First-principles data

Task: estimate the SCAN result for RaCrS2 (P4/nmm) (ferromagnetic (110) sheets with alternating magnetization).
Answer: largest local spin magnetic moment μ_spin 3.487 Bohr magnetons

Task: estimate the DFT-PBEsol result for Ti8Ru3Ag (P4/mmm).
Answer: wavenumber of the lowest-lying optical phonon at the Brillouin zone centre (negative if imaginary) 56.17 cm-1

Task: estimate the DFT-r2SCAN result for MgCd3S3Se (Pmmm) (+1.5% biaxial strain in the (100) plane, other dimensions held).
Answer: theoretical smallest valence-to-conduction band gap at the same k-point 0.527 eV

Task: estimate the DFT-PBEsol result for CaCdPH (P63mc) (-1% biaxial strain in the (0001) plane).
Answer: effective mass of electrons 0.44 m_e

Task: estimate the DFT-HSE06 result for MgCdHg2Se4 (P-1) (under biaxial strain of +1.2% in the (010) plane).
Answer: theoretical Eg 2.09 eV

Task: estimate the DFT-r2SCAN result for Ir2Co2NiAl5 (C2/m).
Answer: near-Fermi-level density of states (DOS, window half-width ≈ 0.2 eV) 0.229 states/eV per atom, electron spin polarization in an energy window around EF 38.14 % and largest local spin magnetic moment μ_spin 0.926 Bohr magnetons

Task: estimate the DFT-r2SCAN result for Ag3CuSe2 (R32) (under biaxial strain of -0.5% in the (11-20) plane).
Answer: mean atomic volume 21.2 Å3/atom

Task: estimate the PBEsol+U result for MgMnF6 (Fm-3m) (spins up-up-down-down).
Answer: magnetic moment per atom 0.00 μB/atom